Computed values

## Ir
DFT-PBEsol results
B0: 388 GPa
measured: bulk modulus = 355 GPa (fcc, 300 K)

## TiMoVC2 (R3m, rhombohedral)
DFT-PBEsol results
B0: 248 GPa